Computed values

* InAl3O6 in Cm, on the lattice of InGa3O6: PBE mean nearest-neighbour distance 1.891 angstrom, average distance from the Al site to its first coordination shell 1.992 angstrom
* monoclinic NaTiSi2O6 in C2/c, No. 15, +1.5% [100] uniaxial strain, lateral dimensions fixed: PBE mean nearest-neighbour distance 1.751 angstrom, minimum first-shell coordination distance d_min of Ti 2.001 angstrom, maximum first-shell bond length around titanium 2.133 angstrom
* ZrCrN2 in P-3m1, on the lattice of ZrMoN2: PBEsol mean nearest-neighbour distance 2.173 angstrom, average of the 6 shortest interatomic distances from the Cr site 2.108 angstrom
* monoclinic GaScO3 in Cm, No. 8, under +3.6% shear between [001] and [010]: PBEsol mean nearest-neighbour distance 1.937 angstrom, minimum first-shell coordination distance d_min of O 1.860 angstrom, maximum first-shell bond length around oxygen 2.162 angstrom
* hexagonal Li3As in P63/mmc, No. 194, using the Li3Sb cell parameters: PBE mean nearest-neighbour distance 2.733 angstrom, average of the 11 shortest interatomic distances from the As site 2.899 angstrom
* trigonal Sc2InN3 in P-3m1, No. 164, under +1.2% shear between [0001] and [1-100]: PBE mean nearest-neighbour distance 2.270 angstrom, minimum first-shell coordination distance d_min of N 2.241 angstrom, maximum first-shell bond length around nitrogen 2.342 angstrom
* monoclinic In2GaAlO6 in Cm, No. 8, under +2.25% shear between [100] and [010]: PBEsol mean nearest-neighbour distance 1.935 angstrom, minimum first-shell coordination distance d_min of O 1.859 angstrom, maximum first-shell bond length around oxygen 2.369 angstrom
* rock salt MgS, under +1.8% shear between [001] and [110]: PBE mean nearest-neighbour distance 2.615 angstrom, minimum first-shell coordination distance d_min of Mg 2.615 angstrom, maximum first-shell bond length around magnesium 2.615 angstrom
* trigonal ZrSnS3Se in P3m1, No. 156, using the TiSnS3Se cell parameters: PBE+D3(BJ) mean nearest-neighbour distance 2.561 angstrom, average of the 6 shortest interatomic distances from the Zr site 2.539 angstrom
* Nb4WC5 in R-3m, on the lattice of Zr4WC5: PBEsol mean nearest-neighbour distance 2.285 angstrom, average of the 6 shortest interatomic distances from the Nb site 2.310 angstrom
* rhombohedral PdNi in R-3m, No. 166, (0001) in-plane biaxial strain of +1.5%, no out-of-plane cell relaxation: PBEsol mean nearest-neighbour distance 2.601 angstrom, minimum first-shell coordination distance d_min of Pd 2.601 angstrom, maximum first-shell bond length around palladium 2.691 angstrom
* trigonal Hg4Se3Te in P3m1, No. 156, using the Cd4Se3Te cell parameters: r2SCAN mean nearest-neighbour distance 2.683 angstrom, average of the 4 shortest interatomic distances from the Hg site 2.706 angstrom
* rhombohedral Sc2InGaO6 in R3, No. 146, +2.4% [11-20] uniaxial strain, lateral dimensions fixed: PBEsol mean nearest-neighbour distance 2.031 angstrom, minimum first-shell coordination distance d_min of In 2.140 angstrom, maximum first-shell bond length around indium 2.294 angstrom
* Cr3Te4 in C2/m, -3% biaxial strain in the (010) plane, other dimensions held: PBE mean nearest-neighbour distance 2.708 angstrom, minimum first-shell coordination distance d_min of Te 2.686 angstrom, maximum first-shell bond length around tellurium 2.813 angstrom
* tetragonal YLuAl2O6 in I-42m, No. 121, using the LaLuAl2O6 cell parameters: PBE mean nearest-neighbour distance 1.999 angstrom, average of the 12 shortest interatomic distances from the Y site 2.674 angstrom
* rhombohedral PbCdSeTe in R3m, No. 160, using the PbHgSeTe cell parameters: PBE+D3(BJ) mean nearest-neighbour distance 2.810 angstrom, average of the 4 shortest interatomic distances from the Cd site 2.814 angstrom
* monoclinic Ni3Sn2Sb2 in C2/m, No. 12, under +0.75% shear between [010] and [100]: PBEsol mean nearest-neighbour distance 2.573 angstrom, minimum first-shell coordination distance d_min of Ni 2.523 angstrom, maximum first-shell bond length around nickel 2.772 angstrom
* Hf2ZrS6, isolated sheet, +1% equibiaxial in-plane strain: PBEsol mean nearest-neighbour distance 2.535 angstrom, thickness d from the bottommost to the topmost atom 2.864 angstrom, minimum first-shell coordination distance d_min of Zr 2.554 angstrom, maximum first-shell bond length around zirconium 2.560 angstrom
* 19H-SiC, (0001) in-plane biaxial strain of +2.4%, no out-of-plane cell relaxation: PBE mean nearest-neighbour distance 1.911 angstrom, minimum first-shell coordination distance d_min of Si 1.908 angstrom, maximum first-shell bond length around silicon 1.933 angstrom
* trigonal HfZrNbSe6 in P3m1, No. 156, using the HfZrNbS6 cell parameters: PBE+D3(BJ) mean nearest-neighbour distance 2.612 angstrom, average of the 3 shortest interatomic distances from the Se site 2.612 angstrom
* hexagonal GeO2 in P6422, No. 181: PBEsol (remark: doubtful) mean nearest-neighbour distance 1.754 angstrom, length of lattice vector c 5.941 angstrom, average of the 4 shortest interatomic distances from the Ge site 1.754 angstrom
* Au2SO4 in Fddd: PBE+D3(BJ) (remark: doubtful) mean nearest-neighbour distance 1.665 angstrom, cell length b 11.48 angstrom, length of lattice vector c 16.07 angstrom, average of the 2 shortest interatomic distances from the Au site 2.081 angstrom
* Ga2SeS, sheet: PBE mean nearest-neighbour distance 2.438 angstrom, thickness d from the bottommost to the topmost atom 4.748 angstrom, a-axis lattice constant 3.734 angstrom, average of the 4 shortest interatomic distances from the Ga site 2.447 angstrom
* orthorhombic RuCo11 in Pmm2, No. 25, (001) in-plane biaxial strain of -3%, no out-of-plane cell relaxation: PBE mean nearest-neighbour distance 2.412 angstrom, minimum first-shell coordination distance d_min of Co 2.392 angstrom, maximum first-shell bond length around cobalt 2.535 angstrom
* ScInSe2Te, sheet: PBE mean nearest-neighbour distance 2.773 angstrom, thickness d from the bottommost to the topmost atom 6.475 angstrom, a-axis lattice constant 4.049 angstrom, average of the 6 shortest interatomic distances from the In site 2.918 angstrom
* orthorhombic Pd5Al3 in Pbam, No. 55, (010) in-plane biaxial strain of +3%, no out-of-plane cell relaxation: PBEsol mean nearest-neighbour distance 2.573 angstrom, minimum first-shell coordination distance d_min of Pd 2.508 angstrom, maximum first-shell bond length around palladium 3.009 angstrom
* cubic ScPb2SbO6 in Fm-3m, No. 225, (111) in-plane biaxial strain of -1.5%, no out-of-plane cell relaxation: PBE (remark: doubtful: the cells may differ in a second way, such as a distortion that only some of them made, so their differences needn't come from the stated change) mean nearest-neighbour distance 2.159 angstrom, minimum first-shell coordination distance d_min of Sb 1.986 angstrom, maximum first-shell bond length around antimony 1.986 angstrom
* hexagonal LaHg2 in P6/mmm, No. 191, (0001) in-plane biaxial strain of -3%, no out-of-plane cell relaxation: PBE mean nearest-neighbour distance 3.023 angstrom, minimum first-shell coordination distance d_min of La 3.374 angstrom, maximum first-shell bond length around lanthanum 3.620 angstrom
* monoclinic ZrCl4 in P2/c, No. 13, using the SnCl4 cell parameters: PBE+D3(BJ) mean nearest-neighbour distance 2.395 angstrom, average of the 6 shortest interatomic distances from the Zr site 2.499 angstrom
* orthorhombic Cr4OSe3Cl4 in Pmm2, No. 25, using the Cr4OS3Cl4 cell parameters: rev-vdW-DF2 mean nearest-neighbour distance 2.299 angstrom, average of the 4 shortest interatomic distances from the Se site 2.434 angstrom
* wurtzite CdS in P63mc, No. 186, (11-20) in-plane biaxial strain of +2.4%, no out-of-plane cell relaxation: PBEsol mean nearest-neighbour distance 2.562 angstrom, minimum first-shell coordination distance d_min of Cd 2.562 angstrom, maximum first-shell bond length around cadmium 2.576 angstrom
* trigonal TiS2 in P-3m1, No. 164, using the ZrS2 cell parameters: PBE+D3(BJ) mean nearest-neighbour distance 2.480 angstrom, average of the 6 shortest interatomic distances from the Ti site 2.480 angstrom